## tetragonal Sc5Ag4Zn (P4/mmm), under uniaxial strain of -4.5% in the [110] direction
hybrid DFT (HSE06) results
D(E) averaged from about 0.2 eV below to about 0.2 eV above EF: 0.558 states/eV per atom
uniaxial normal stress (compression negative): -4.345 GPa

## double perovskite Sr2CuWO6
r2SCAN+rVV10 results
D(E) averaged from about 0.2 eV below to about 0.2 eV above EF: 0.288 states/eV per atom

## orthorhombic Ru2PtPdNi4 (Pmm2), (010) biaxial strain, ε = +1%
DFT (r2SCAN) results
D(E) averaged from about 0.2 eV below to about 0.2 eV above EF: 1.669 states/eV per atom
strain energy Es: 2.113 meV/atom
mean in-plane stress (negative in compression): 2.691 GPa

## Ba2SrScO6 (Fm-3m), at 6 GPa
r2SCAN+rVV10 results
D(E) averaged from about 0.2 eV below to about 0.2 eV above EF: 1.403 states/eV per atom

## orthorhombic Ti2W2Co2NiPt (Cmmm), (001) biaxial strain, ε = -1%
DFT (PBEsol) results
D(E) averaged from about 0.2 eV below to about 0.2 eV above EF: 0.940 states/eV per atom
strain energy Es: 2.479 meV/atom
mean in-plane stress (negative in compression): -2.931 GPa

## tetragonal TaRuCo2 (I4/mmm), ε_biax = +1.6% in the (001) plane, all other strains zero
DFT (LDA) results
D(E) averaged from about 0.2 eV below to about 0.2 eV above EF: 0.941 states/eV per atom
average electron speed at the Fermi level: 2.707 10⁵ m/s

## Ti6RhPd (Pm-3)
MS-PBEl results
D(E) averaged from about 0.2 eV below to about 0.2 eV above EF: 1.399 states/eV per atom

## NbVI6 (P-31m), +1.5% uniaxial strain along [11-20], other dimensions held
rev-vdW-DF2 results
D(E) averaged from about 0.2 eV below to about 0.2 eV above EF: 0.913 states/eV per atom
spin polarization ratio near the Fermi energy: 5.95 %
highest spin moment of any atom: 2.169 Bohr magnetons
strain energy Es: 0.524 meV/atom
uniaxial normal stress (compression negative): 0.343 GPa

## tetragonal ordered Hf0.5Ti2.5Sn2 (P4/m)
r2SCAN-L results
D(E) averaged from about 0.2 eV below to about 0.2 eV above EF: 0.907 states/eV per atom

## hexagonal YGaSn (P6/mmm)
PBEsol+SOC results
D(E) averaged from about 0.2 eV below to about 0.2 eV above EF: 0.463 states/eV per atom

## UCuAs2 (P4/nmm), +1.5% biaxial strain in the (001) plane
hybrid DFT (HSE06) results
D(E) averaged from about 0.2 eV below to about 0.2 eV above EF: 0.259 states/eV per atom
spin polarization ratio near the Fermi energy: 33.83 %

## Ca4RhGa3 (Pmm2)
DFT (PBEsol) results
D(E) averaged from about 0.2 eV below to about 0.2 eV above EF: 0.563 states/eV per atom

## orthorhombic ZrSnTe4 (Imm2)
r2SCAN+rVV10 results
D(E) averaged from about 0.2 eV below to about 0.2 eV above EF: 0.300 states/eV per atom

## orthorhombic PbSiGe2 (Amm2), under uniaxial strain of -0.8% in the [100] direction
hybrid DFT (HSE06) results
D(E) averaged from about 0.2 eV below to about 0.2 eV above EF: 0.040 states/eV per atom

## WCo8 (I4/mmm)
DFT (LDA) results
D(E) averaged from about 0.2 eV below to about 0.2 eV above EF: 1.372 states/eV per atom
spin polarization ratio near the Fermi energy: -50.84 %
highest spin moment of any atom: 1.214 Bohr magnetons

## tetragonal NiGeTe2 (P4/nmm)
r2SCAN+rVV10 results
D(E) averaged from about 0.2 eV below to about 0.2 eV above EF: 0.582 states/eV per atom

## Pt2Ni3Ge4 (P3m1)
DFT (r2SCAN) results
D(E) averaged from about 0.2 eV below to about 0.2 eV above EF: 0.452 states/eV per atom
G_VRH: 50.21 GPa
isotropic Young's modulus in the Voigt–Reuss–Hill (VRH) scheme: 136.6 GPa
elastic stiffness coefficient c11: 222.3 GPa
elastic stiffness coefficient c12: 134.5 GPa
elastic stiffness coefficient c13: 123.7 GPa

## orthorhombic SbSe (Imm2), (010) biaxial strain, ε = -4.5%
HSE06+D3(BJ) results
remark: doubtful: the k-mesh, or the interpolation on it, may be too coarse
D(E) averaged from about 0.2 eV below to about 0.2 eV above EF: 0.045 states/eV per atom

## cubic LiScRhPt (F-43m), lattice parameters set to MgScRhPt values
OFR2 results
D(E) averaged from about 0.2 eV below to about 0.2 eV above EF: 0.338 states/eV per atom
average electron speed at the Fermi level: 7.711 10⁵ m/s

## tetragonal MgMn2B2 (I4/mmm)
LDA (VWN) results
D(E) averaged from about 0.2 eV below to about 0.2 eV above EF: 0.679 states/eV per atom
spin polarization ratio near the Fermi energy: 43.98 %
highest spin moment of any atom: 0.434 Bohr magnetons

## hexagonal FePdS2 (P-6m2), under 8 GPa pressure
hybrid DFT (HSE06) results
D(E) averaged from about 0.2 eV below to about 0.2 eV above EF: 0.294 states/eV per atom

## trigonal BaSi2 (P-3m1)
DFT (PBEsol) results
D(E) averaged from about 0.2 eV below to about 0.2 eV above EF: 0.376 states/eV per atom
average electron speed at the Fermi level: 5.744 10⁵ m/s

## GeInGaTe4, 2D sheet, lattice parameters set to GeBiGaTe4 values
DFT (r2SCAN) results
D(E) averaged from about 0.2 eV below to about 0.2 eV above EF: 0.268 states/eV per atom

## NbMoRuCo (F-43m), -1.2% uniaxial strain along [111]
AM05 results
D(E) averaged from about 0.2 eV below to about 0.2 eV above EF: 1.547 states/eV per atom
average electron speed at the Fermi level: 1.894 10⁵ m/s
spin polarization ratio near the Fermi energy: -29.20 %
highest spin moment of any atom: 0.491 Bohr magnetons